## O vacancy with 2 N in place of 2 O beside it near the interface of amorphous HfO2 on amorphous In2O3, in the amorphous HfO2, 2.0 Å away from interface 1
r²SCAN results
remark: one site in one model; the defect moves or rebonds away from this site; a nearby site is lower; a lower state of another sort isn't counted; an unsure charge correction; the same calculation in HSE06 missed its lab check
thermodynamic transition level ε(+6/+2) relative to the valence band maximum of amorphous In2O3: 0.96 eV